DFT results

With r2SCAN molecular dynamics, we obtain for a lattice Ga atom given an initial recoil energy in gallium nitride (GaN) (P6_3mc) (hexagonal wurtzite lattice, struck atom bound to 4 nitrogen atoms, cell of 192 atoms at 0 K, knocked towards one of them at roughly 3° to the bond line, 3° from heading straight for a bonded atom and 108° from the hexagonal axis, initial line of flight missing the nitrogen atom 1.9 Å ahead by 0.1 Å) a maximum PKA displacement at a recoil energy of 29.7 eV of 3.99 Å.